Calculated properties

crystal & symmetry & case & method & remark & result \\
\hline
bare r-TiO$_{2}$(110) (rutile phase) & - & Mo atom (in F4Mo; bonded to 4 F, and to 2 O of the surface) of reacted MoF6 (split into F4MoO (with O from the slab, on O and Ti) and 2 × F (on Ti)), adsorption density 0.87 nm⁻² & r²SCAN+rVV10 & other products may be lower & d$_{min}$(Mo–F) 1.82 Å; maximum Mo–F bond length 2.26 Å; smallest r(Mo–O) to a substrate atom 1.67 Å; longest Mo–O bond length to the surface 1.92 Å; z coordinate relative to the highest non-hydrogen atom of the slab without adsorbate 2.2 Å \\
Br adsorbed on clean W(110), coverage 7.1 nm⁻² & - & removal of one surface atom as WBr5(g), cell area 0.85 nm² & r²SCAN+rVV10 & not checked against measurements; an upper bound & lowest removal energy found among the sites, with any ligands supplied by the surface 11.72 eV \\
sinoite (Si$_{2}$N$_{2}$O) & - & bismuth dopant on a silicon site (BiSi), M$_{tot}$ = 1 μ_B at q = 0, M$_{tot}$ = 0 μ_B at q = -1 & r2SCAN & this method missed its lab check & trap level E$_{t}$ − E$_{v}$ (−1/0) 1.87 eV; trap depth E$_{c}$ − E$_{t}$ (−1/0) 3.75 eV \\
tetragonal HfSiO$_{4}$ & No. 141 & pair made of a phosphorus dopant on a silicon site and a vacancy on the oxygen sublattice (PSi–VO), charge -3, atom: Hf with 7 O at 2.15 to 2.44 Å and 1 P at 2.42 Å, 2.4 Å from the defect & HSE06 ΔSCF on r²SCAN geometries & such values missed their lab check, which had only other elements; the frozen core may make Hf's shifts 10 to 20% too large & Hf 4f core-level shift relative to the perfect crystal -2.36 eV \\
the reaction Mo(C6H6)2(g) + 2 SiH2I2(g) → MoSi2(s) + C6H6(g) + 3 C2H2(g) + 4 HI(g) & - & - & optB88-vdW//rev-vdW-DF2 & this method missed its lab check, putting depositions too far uphill & ΔE$_{rxn}$ (electronic) 6.79 eV; thermodynamic driving force as ΔG of reaction at 200 °C, each gas at 1 bar 2.82 eV; thermodynamic driving force as ΔG of reaction at 300 °C, each gas at 1 bar 2.08 eV; thermodynamic driving force as ΔG of reaction at 400 °C, each gas at 1 bar 1.34 eV \\
monoclinic HfO2 & P21/c & La on Hf's site next to interstitial Li, charge +1, spin 1/2, about C1 symmetry, nucleus: Hf with 7 O at 1.99 to 2.26 Å, 2.23 Å from the atom with the most spin & DD-PBE0 on HSE06 geometries & the isotropic part lacks core polarization & ¹⁷⁷Hf Fermi contact hyperfine interaction -19.3 MHz; dipolar ¹⁷⁷Hf hyperfine coupling constant T (A∥ = a$_{iso}$ + 2T) -0.81 MHz \\
reactant complex of the gas-phase protolysis Ti(N(CH3)2)3Cp + CH3OH → Ti(N(CH3)2)3(CH3O) + CpH & - & in the singlet electronic state & PW6B95-D3(BJ)//ωB97X-D3(BJ) & not checked against measurements & enthalpy change from the free reactants at 298 K -27.5 kJ mol⁻¹ \\
reaction Zr(CH$_{3}$)$_{2}$* + H* → Zr(CH$_{3}$)* + CH$_{4}$* on Si-terminated ZrSi$_{2}$(021) (axes c < a < b) & - & - & rev-vdW-DF2 & this method puts whole depositions too far uphill & reaction energy with each species adsorbed separately 0.09 eV \\